Task: estimate the MACE-MPA-0 (machine-learned potential) result for NbPtCu₄ (F-43m) ((110) plane strained biaxially by -0.8%).
Answer: energy relative to the unstrained cell 1.694 meV/atom and mean in-plane stress, positive in tension -2.642 GPa